Calculated properties

Formula	Symmetry	Case	Functional	Remark	Resistivity ρ at 300 K [uOhm cm]
SrZnPd2Ga	I-4m2	-	PBEsol	-	13.8
LaIrCu	Imma	-	PBEsol	-	41.2
Zr6C2B	P-31m	on the lattice of Zr6C2N	r²SCAN	-	36.1
YScSb	P4/nmm	-	r²SCAN	-	48.1
TaW3Nb2	Cmm2	-	PBEsol	-	10.0
TaW2MoAs4	Amm2	-	PBEsol	-	24.4
AgSc4Zr	P4/mmm	on the lattice of MgSc4Zr	PBEsol	-	90.6
AuZn3	P6_3/mmc	on the lattice of PdZn3	r²SCAN	-	4.7
CaLaPdCu	F-43m	-	r²SCAN	-	29.0
Y3InO	Pm-3m	-	r²SCAN	-	31.0
Hf6CO2	P-31m	-	PBEsol	-	115.8
HfTiPd4Al2	P-6m2	-	PBEsol	-	28.5
NbZrCGe	P-6m2	-	r²SCAN	-	56.3
Ta2W2Cu	I4/mmm	-	r²SCAN	-	36.4
LaRuRh2B	P4/mmm	on the lattice of ScRuRh2B	r²SCAN	-	13.4
Sc3NiGa3Si2	P-62m	-	PBEsol	-	30.3
VP4 (vanadium tetraphosphide)	C2/m	-	PBEsol	-	12.3
Ag4Si	Cmmm	on the lattice of Pd4Si	PBEsol	-	5.6
Ta2TiC3	Immm	-	PBEsol	-	14.1
TiNbV2N4	P3m1	-	r²SCAN	-	41.5
LaPd4Zn2	I4/mmm	-	PBEsol	-	13.6
ScAgNiSn	F-43m	-	r²SCAN	-	40.0
Sc2Y	P6/mmm	-	PBEsol	doubtful	76.4
CuAl5	P-3m1	on the lattice of AgAl5	PBEsol	-	7.9